gas-phase dissociative ionization e⁻ + Ir(CO)(CNMe) → Ir(CO)⁺ + CNMe + 2 e⁻, CNMe: methyl isocyanide
functional: ωB97M-V//ωB97X-D3(BJ)
remark: not checked against measurements
reaction threshold energy from thermochemistry at 0 K: 10.68 eV

the reaction SiCl2* → SiCl* + Cl* on Si/Ti-terminated C54-TiSi2(131) (axes a < b < c)
functional: rev-vdW-DF2
breaking Si-Cl bond distance at the TS: 2.56 angstrom
absolute value of the transition-state imaginary frequency, frozen slab: 41 cm^-1
transition-state net Bader charge of the adsorbate: -0.87 e
ZPVE correction to the forward barrier height: 0.00 eV

Si, substitutional selenium impurity (Se_Si), charge +1, spin 1/2, about Td symmetry, nucleus: Si with 4 Si at 2.34 to 2.36 Å, 2.34 Å from the atom with the most spin, mean of 12 alike
functional: DFT-HSE06
integrated spin magnetization in the atom's Voronoi volume: 0.008 electrons
net s-electron spin within the atom's projector augmented-wave sphere: -0.001 electrons
p contribution to the site's PAW-sphere spin magnetisation: -0.002 electrons
d contribution to the site's PAW-sphere spin magnetisation: 0.002 electrons

alpha-quartz SiO₂, bromine at the oxygen position (Br_O), net spin 1 μB at charge 0 and 0 μB at charge -1
functional: DFT-HSE06
remark: from an extrapolated curve; such barriers missed their lab check, and real ones can be far lower
classical barrier for hole capture at charge state -1 (configuration-coordinate diagram): 2.40 eV

clean (111) surface of copper, reaction HfCp(NMe2)3 → C11H22HfN3* + H* (by C-H scission; HfCp(NMe2)3 = (cyclopentadienyl)tris(dimethylamido)hafnium) at a full inhibitor layer of diethyl sulfide (bound by Et2S → C4H9S* + ½ H2; 2.7 per nm²), less one molecule per cell,, 1.48 nm² cell
functional: rev-vdW-DF2//r2SCAN+rVV10
remark: not checked against measurements; an unconfirmed saddle
transition-state energy referenced to the reactants at infinite separation: 0.07 eV
activation barrier from the adsorbed state: 0.87 eV
ΔETS = ETS(with inhibitor) − ETS(without inhibitor), best site on each surface: 0.41 eV

freestanding (111)-oriented monoclinic ZrO₂ (P21/c) thin film with a thickness of 5 cation layers, with 4 HF taken up on each face per 49 Å² cell
functional: r2SCAN+rVV10
remark: not checked against measurements
average Bader charge on the cations of cation plane 1, counting inwards from the surface (mean of the two sides): 2.72 e
average Bader charge on the cations of cation plane 2, counting inwards from the surface (mean of the two sides): 2.67 e
average Bader charge on the cations of cation plane 3, counting inwards from the surface (mean of the two sides): 2.67 e

wurtzite-phase Al₀.₆₇Sc₀.₃₃N (0001) layer between two grounded N-terminated NbN (111) contacts, 8 cation planes thick, ordered alloy with zigzag chains of the rarer cation, rock-salt NbN strained to fit the film, abrupt single-domain model
functional: r2SCAN+rVV10
remark: not checked against measurements
bulk value of the average out-of-plane cation–anion polar shift: 0.50 angstrom

charge-compensated La-doped tetragonal ZrO₂ (P42/nmc) with La on 6.25% of cation sites and vacancies on 1.56% of O sites, clamped to the polar phase's (001) plane at 0% biaxial strain, in its own lowest orientation, one quasi-random Zr30La2O63 cell
functional: DFT-r2SCAN
remark: not checked against measurements
pseudocubic lattice parameter, shortest axis: 5.099 angstrom
intermediate pseudocubic lattice parameter: 5.132 angstrom
longest edge of the pseudocubic cell: 5.317 angstrom

pristine tungsten (110) substrate, C atom (in C2H6Al; bonded to 3 H and Al) of the adsorbed product of the step AlMe3 → AlMe2* + Me*, coverage 0.88 per nm²
functional: r2SCAN ΔSCF on r2SCAN+rVV10 geometries
remark: its lab check passed, but had no case like this; the product may have lower forms
EB(C 1s) (EF = 0, calibrated to one experimental line): 283.26 eV

elementary step *PF → *F + *P on Ir(111)
functional: optB88-vdW//rev-vdW-DF2
remark: not checked against measurements
energy change of the surface reaction, each species adsorbed on its own: 0.51 eV

gaseous Mo(NtBu)2F2, name: bis(tert-butylimido)difluoromolybdenum
functional: B2GP-PLYP-D3(BJ)//ωB97X-D3(BJ)
remark: not checked against measurements; spin-contaminated
ionization energy without geometry relaxation: 9.43 eV
adiabatic ionization energy (AIE): 8.69 eV

amorphous-phase TiO₂, one H2 molecule, at one cell's lowest site, centred 2.45 Å from the nearest atom of the undisturbed glass, closest contact H to O 2.14 Å
functional: PBE0-D3(BJ) on r2SCAN+rVV10 geometries
remark: not checked against measurements; a learned potential made the glass
binding energy of the dissolved species in the host (free gas as zero, negative if bound): 0.05 eV

product complex of the gas-phase protolysis Sc(N(CH3)2)3 + HCl → Sc(N(CH3)2)2Cl + HN(CH3)2, singlet
functional: r2SCAN-D4//ωB97X-D3(BJ)
remark: not checked against measurements
relative enthalpy ΔH at 298 K (isolated reactants taken as zero): -261.2 kJ/mol

non-crystalline In–Ga–Zn oxide with [In]:[Ga]:[Zn] = 2:1:1, O atom (neighbours Zn at 1.95 Å (which has 4 O), In at 2.22 Å (5 O), In at 2.22 Å (6 O), Zn at 2.34 Å (5 O)), defect-free, quenched sample 4, 1 eV broadening, energy scale calibrated to ZnO's measured peak
functional: r2SCAN with a full core hole
remark: not checked against measurements; a learned potential made the glass
maximum cross-section σ_max of the 1st of 2 O K-edge absorption peaks: 1.21 Mb
σ_abs at O K-edge peak 2 of 2: 0.83 Mb

gas-phase reaction Mg(OEt)2 → Mg(OH)(OEt) + C2H4
functional: transition-state theory on ωB97M(2)//PBE0-D3(BJ)
remark: not checked against measurements
log10 of the HPL rate constant k∞ in s⁻¹ at 200 °C: -15.4
log10 of the HPL rate constant k∞ in s⁻¹ at 300 °C: -10.3
log10 of the HPL rate constant k∞ in s⁻¹ at 400 °C: -6.7

amorphous In-Ga-Zn oxide (In:Ga:Zn = 5:1:3), In atom (bonded to 6 O at 2.04 to 2.41 Å) (the lower in coupling of 2 such), defect-free, quenched sample 4
functional: LAK on r2SCAN geometries
remark: such values missed their lab check, which had only other elements; a learned potential made the glass
nuclear quadrupole interaction constant C_Q(¹¹⁵In): -349 MHz